{"formula": "amorphous InGaZnO4 generated with a cooling rate of 270 K/ps", "case": "O atom (bonded to 2 Ga and 1 Zn; 3.71 Å from the defect) at an O vacancy with one H 2.1 Å away (charge -1; as H on metal; the missing O was bonded to 1 Ga and 3 Zn; the metals nearest to the vacant site are Ga at 1.7 Å, Zn at 1.8 Å, Zn at 2.0 Å, Zn at 2.6 Å and Zn at 2.7 Å)", "xc": "r2SCAN", "remark": "not checked against measurements; a learned potential made the glass; it may ionize in a larger cell; metals trap two of the electrons, and in HSE06 such forms are almost never as stable as charge +1; includes a lasting rearrangement of the glass; without the cell's charged background, about 0.2 eV higher per unit of positive charge; with the core hole its sign may differ", "initial-state chemical shift of the O 1s binding energy from its mean in the defect-free film [eV]": -0.13, "initial-state contribution to the O 1s binding energy shift, referenced to the same atom with no defect present [eV]": -0.15}